DFT results

| formula | symmetry | functional | remark | energy relative to the composition-weighted average of SrCaSn₂O₆ and SrCaPb₂O₆ in their I4̄2m forms [meV per atom] |
|---|---|---|---|---|
| SrCaSnPbO6 | I-4 | SCAN | doubtful: it includes the strain energy of another functional's geometry | 5.730 |